When the gas-phase reaction BMe2(CF3) → BMe(CF3) + Me is calculated with PBE0-D3(BJ), the d(B-C) to the leaving ligand in the reactant is 1.550 Å, the total Wiberg-Mayer bond order to the leaving ligand is 1.06, the relaxed force constant of the cleaved bond, before cleavage is 392 N/m, the Bader charge of the leaving ligand in the reactant is -0.63 e and the De to unrelaxed fragments is 504 kJ/mol.